Calculated properties

| Formula | System | Method | Remark | Result |
|---|---|---|---|---|
| free-standing slab model of the (100) surface of polar orthorhombic Pmn2_1 HfO₂ containing 5 cation layers | orientation given in the axes of a 3.4 × 5.1 × 3.8 Å cell, both faces clean | one-shot HSE06 on r2SCAN+rVV10 orbitals and geometries | this method missed its lab check; the k-mesh can miss a band edge | ionization energy from the bulk VBM averaged over both surfaces 6.38 eV |
| free-standing (010) slab of polar orthorhombic (Pca21) Hf₀.₅Zr₀.₅O₂ with 6 cation layers | P ∥ c, alternating Hf/Zr planes, 1×2 cell, clean | HSE06 on r2SCAN+rVV10 geometries | this method missed its lab check; it may have no barrier to the lower form; only metastable; the k-mesh can miss a band edge | ionization energy from the bulk VBM averaged over both surfaces 8.48 eV |
| freestanding ZrO₂ membrane with (001) faces and 6 cation layers, derived from the monoclinic P21/c polymorph | 1 O adsorbed as peroxide per 27 Å² cell on each surface | r2SCAN+rVV10 | not checked against measurements; the k-mesh can miss a band edge | ionization energy averaged over both surfaces 7.00 eV; E_vac − E_CBM averaged over both faces 3.20 eV; theoretical band-gap energy (counting any surface states) 3.80 eV |